Computed values

- platinum boride (PtB) in P3̄m1: DFT-PBEsol (remark: without LO-TO splitting) highest zone-center phonon frequency 676 cm⁻¹
- SiH₃Br in Cmc2₁: r2SCAN+D3(BJ) (remark: without LO-TO splitting) highest zone-center phonon frequency 2292 cm⁻¹
- ordered K₀.₅Na₀.₅CuSe in P3̄m1, -2% biaxial strain in the (0001) plane: DFT-PBEsol (remark: without LO-TO splitting) highest zone-center phonon frequency 239 cm⁻¹
- ordered In₀.₂₅Al₀.₇₅P₀.₅Sb₀.₅ in Cm, on the lattice of GaAl3P2Sb2: PET-OMat-S (machine-learned potential) (remark: without LO-TO splitting) highest zone-center phonon frequency 443 cm⁻¹
- BaAsF in Cmcm: HSEsol+SOC (remark: without LO-TO splitting) highest zone-center phonon frequency 252 cm⁻¹
- Ga3Al2P3Sb2 in R3m: DFT-PBEsol (remark: without LO-TO splitting) highest zone-center phonon frequency 429 cm⁻¹
- LuTeCl in P4/nmm: DFT-PBEsol (remark: without LO-TO splitting) highest zone-center phonon frequency 284 cm⁻¹
- Cr-Au compound CrAu₃ in Pm3̄m: DFT-r2SCAN (remark: without LO-TO splitting) highest zone-center phonon frequency 177 cm⁻¹
- Sr4CaS5 in I4/mmm: PET-MAD-S 1.6 (machine-learned potential) (remark: without LO-TO splitting) highest zone-center phonon frequency 299 cm⁻¹
- strontium silver tin silicide (SrAg₂SnSi) in I4mm: DFT-PBEsol (remark: without LO-TO splitting) highest zone-center phonon frequency 294 cm⁻¹
- Cd2Sb2O7 in C2/m: DFT-PBEsol (remark: without LO-TO splitting) highest zone-center phonon frequency 822 cm⁻¹
- calcium platinum lead oxide (CaPtPb₂O₆) in Cmmm, +4.5% uniaxial strain along [100], other dimensions held: DFT-PBEsol (remark: without LO-TO splitting) highest zone-center phonon frequency 562 cm⁻¹
- EuAgTeF in P4/nmm, on the lattice of EuAgSeF: SevenNet-0 (machine-learned potential) (remark: without LO-TO splitting) highest zone-center phonon frequency 269 cm⁻¹
- ordered AlP₀.₂As₀.₂Sb₀.₆ in Imm2, at 3 GPa: DFT-PBEsol (remark: without LO-TO splitting) highest zone-center phonon frequency 401 cm⁻¹
- ordered Sn₀.₃₇₅Si₀.₁₂₅Ge₀.₅ in Cm: DFT-r2SCAN (remark: without LO-TO splitting) highest zone-center phonon frequency 344 cm⁻¹
- La-Pt-Ga compound La₂PtGa₃ in Imm2: DFT-PBEsol (remark: without LO-TO splitting) highest zone-center phonon frequency 249 cm⁻¹
- In5GaAs3PSb2 in P1, -2.4% biaxial strain in the (010) plane: DFT-PBEsol (remark: without LO-TO splitting) highest zone-center phonon frequency 313 cm⁻¹
- HfZr2S2Se4 in P3m1: r2SCAN+D3(BJ) (remark: without LO-TO splitting) highest zone-center phonon frequency 323 cm⁻¹
- GaBrI2 in P-1, at 4 GPa: SevenNet-0+D3(BJ) (machine-learned potential) (remark: without LO-TO splitting) highest zone-center phonon frequency 290 cm⁻¹
- SnGeBi₂S₅ in R3m: r2SCAN+rVV10 (remark: without LO-TO splitting) highest zone-center phonon frequency 279 cm⁻¹
- lanthanum aluminum silicide (LaAlSi₂) in P3̄m1: DFT-HSE06 (remark: without LO-TO splitting) highest zone-center phonon frequency 387 cm⁻¹
- ordered Mg₀.₂₅Zn₀.₂₅Hg₀.₅S in I4̄2m: DFT-PBEsol (remark: without LO-TO splitting) highest zone-center phonon frequency 333 cm⁻¹
- Sc3SiTe2 in Immm: DFT-PBEsol (remark: without LO-TO splitting) highest zone-center phonon frequency 340 cm⁻¹
- SrSnHgO2Cl2 in Cm: DFT-r2SCAN (remark: without LO-TO splitting) highest zone-center phonon frequency 558 cm⁻¹